First-principles data

Compound  Symmetry  Case  Method  Remark  Result
Ti$_{2}$FeSi$_{2}$  C2/m, #12  (010) face, 7.5 Å film  r2SCAN meta-GGA  -  magnetic moment 0.43 μB per atom
AgCuAu$_{2}$S$_{8}$  P2, #3  -  HSE06 hybrid DFT  doubtful: two programs disagree under PBEsol  refractive index at 589 nm 3.383
Sr2MgRhO6  I4/m  neutral O vacancy (4-fold site), 30-atom cell  HSE06 hybrid DFT  not the ground state  D(E) averaged from about 0.4 eV below to about 0.4 eV above E$_{F}$ 0.074 states/eV per atom; spin polarization near the Fermi level -99.16 %; total spin magnetic moment of the cell 7 μB; maximum local spin moment 1.246 μB
GaGe$_{2}$Bi  I$\bar{4}$2d, #122  Sb$_{\mathrm{Ge}}$ center, 1 in 16  DFT (PBEsol)  -  substitution energy E$_{sub}$ 0.13 eV